First-principles data

SOGGA11 gives a neutral S vacancy (site 1 of 4) in GeSb4S7 (space group P-3m1) (36-atom cell) a computed maximum gap around the Fermi energy of 0.289 eV and a computed E_LUMO − E_HOMO of 0.289 eV. DFT-r2SCAN gives Cu at the Au position (Cu_Au) (next to 10 Au and 2 Sc) in ScAu₅ (space group P-62m) (site fraction 1/30) a ΔE_sub of 0.1 eV. DFT-r2SCAN gives a neutral Zn-site vacancy (V_Zn) (next to 4 S) in CdZn₂S₂Se (space group R3m) (cell size N_atoms = 24) a computed maximum gap around the Fermi energy of 1.792 eV and a computed E_LUMO − E_HOMO of 0.000 eV. HISS predicts that CuBSSe (space group Cc) has a computed direct gap E_g,dir of 2.795 eV.